Ga2BAs3 (space group P3m1), +2% biaxial strain in the (0001) plane by DFT (PBE) → a 3.940 angstrom, cell parameter along the c axis 9.484 angstrom, ρ 4.883 g/cm^3, mean nearest-neighbour (NN) spacing 2.311 angstrom, shortest As nearest-neighbour distance 2.079 angstrom, longest As bond length in the first coordination shell 2.489 angstrom
In2GaAlS6 (space group Cm) by DFT (PBE) → reciprocal of the direction-averaged inverse hole effective mass 1.218 m_0
HfTiW4 (space group F-43m), +4.5% shear strain between [001] and [110] by optB88-vdW → N(E) within ~0.2 eV of EF 0.452 states/eV per atom
HfVTi2O8 (space group Cmmm) by LDA+U → maximum spin magnetic moment on a single atom 0.962 Bohr magnetons